Simulation summary

Formula, Symmetry, System, Method, Remark, Result
reduced-density amorphous InGaZnO4 (ρ = 5.53 g cm⁻³), -, "Ga atom (bonded to 4 O; 2.51 Å from the defect) at interstitial H (charge +1; as a hydroxyl; nearest metals Zn at 2.4 Å, Ga at 2.5 Å, Ga at 2.5 Å, In at 2.6 Å and In at 3.0 Å)", r2SCAN meta-GGA, "not checked against measurements; a learned potential made the glass; without the cell's charged background, about 0.2 eV higher per unit of positive charge; with the core hole its sign may differ", "initial-state ΔBE(Ga 1s) vs. the Ga mean in the defect-free film 0.55 eV; initial-state contribution to the Ga 1s binding energy shift, referenced to the same atom with no defect present 0.22 eV"
"a single Cu adatom at a close-packed step, with Mg in every second site of its edge, of Cu(100)", -, -, transition-state theory on RPBE with r²SCAN+rVV10's prefactor, "the same calculation in r2SCAN+rVV10 missed its lab check on barriers; the adatom is metastable, as it's lower once it enters or rearranges the surface; the added element's arrangement is assumed", hopping rate per path for step descent at 25 °C 17000 s⁻¹; hopping rate per path for step descent at 100 °C 1.1e+06 s⁻¹; hopping rate per path for step descent at 250 °C 1.2e+08 s⁻¹; hopping rate per path for step descent at 400 °C 1.6e+09 s⁻¹
SrZrO3 crystallized in a perovskite lattice, -, "(111) film at 0% biaxial strain, space group Pnma", r²SCAN+rVV10, not checked against measurements, strain energy with respect to the stress-free structure 0.5 meV per formula unit; ½(σ_11 + σ_22) in the film plane (positive when tensile) 0.4 GPa
"amorphous Si3N4 with 4.3 NH2 and 4.3 NH per nm², carrying the product of Mo(cht)(CO)3 → Mo(cht)(CO)2* + CO", -, "reaction Mo(cht)(CO)2* + H2 → MoH(CO)2(cht·H)*, 1.16 nm² cell, gas at 10 Pa", transition-state theory on ωB97M-V//r²SCAN+rVV10, "not checked against measurements; a lower path may exist; its edge-sharing tetrahedra may be unusually reactive; one patch of a glass that a learned potential made; the product can fall back, so it assumes a further step that takes 1 s; the slab has a lower form", "log10 of the site-normalized net reaction rate in s⁻¹ at 150 °C, with competing channels neglected -15.0; log10 of the site-normalized net reaction rate in s⁻¹ at 250 °C, with competing channels neglected -14.2; log10 of the site-normalized net reaction rate in s⁻¹ at 350 °C, with competing channels neglected -13.7; log10 of the site-normalized net reaction rate in s⁻¹ at 450 °C, with competing channels neglected -13.3"
an isolated pair of neutral Tc and Ru atoms, -, "lowest electronic state found, head-on collision, by centre-of-mass energy", scalar-relativistic PBE0, not checked against measurements, minimum internuclear distance at a collision energy of 1 eV 1.655 angstrom; minimum internuclear distance at a collision energy of 3 eV 1.600 angstrom; minimum internuclear distance at a collision energy of 10 eV 1.483 angstrom; minimum internuclear distance at a collision energy of 30 eV 1.325 angstrom; minimum internuclear distance at a collision energy of 100 eV 1.112 angstrom; minimum internuclear distance at a collision energy of 300 eV 0.905 angstrom
second transition state in the aqueous cleavage of the Si-H bond of Si(OSiH3)3-H (a cluster model of silicon's native oxide) by water (helped by F⁻), -, "3 further explicit waters, etchant at 1 mol/L, associative path; at this point: Si-H breaks and H transfer", ωB97M-V/SMD//B3LYP-D4, -, Wiberg bond index of the Si–H bond to the leaving group 0.35; intrinsic atomic orbital (IAO) charge on the Si center 1.78 e; net atomic charge of the leaving H from IAO population analysis -0.28 e
anatase (TiO2), -, "Mg on the Ti site, charge 0, atom: O with 1 O at 1.51 Å and 2 Ti at 1.96 to 2.03 Å, 2.5 Å from the defect", HSE06 ΔSCF on r²SCAN geometries, "such values missed their lab check; metastable, as the same atoms form a lower defect", O 1s binding energy shift with respect to the pristine bulk 2.68 eV
diamond-cubic Ge, Fd-3m, "C on Ge's site, neutral, 1e20 defects/cm³", r²SCAN + T-matrix and Boltzmann transport, this method missed its lab check, phononic thermal conductivity k_ph at 200 K 69.5 W/m·K; phononic thermal conductivity k_ph at 400 K 35.7 W/m·K; phononic thermal conductivity k_ph at 600 K 24.1 W/m·K